Formula	Symmetry	System	Theory	Remark	net spin within the atom's Voronoi cell [electrons]
Si	-	point defect Ti<sub>i</sub>, charge +2, spin 1, about C3v symmetry, nucleus: Ti with 10 Si at 2.48 to 2.81 Å, part of the defect and with the most spin	DD-PBE0 on HSE06 geometries	-	1.136
4H-SiC	P63mc	vacancy of C next to interstitial H, 4H polytype, charge 0, spin 1/2, on the quasi-cubic site of C, about Cs symmetry, nucleus: Si with 4 C at 1.88 to 1.91 Å, 6.25 Å from the atom with the most spin	DD-PBE0 on HSE06 geometries	-	0.013
m-HfO<sub>2</sub>	-	point defect Mo<sub>Hf</sub>, charge 0, spin 1, about C1 symmetry, nucleus: Mo with 7 O at 2.01 to 2.19 Å, part of the defect and with the most spin	r²SCAN on HSE06 geometries	-	1.599
α-quartz SiO2	P3221	Al on Si's site next to a vacancy of O, charge 0, spin 1/2, about C1 symmetry, nucleus: Si with 3 O at 1.60 to 1.61 Å, with the most spin	PBEsol on HSE06 geometries	this charge is never the stable one	0.526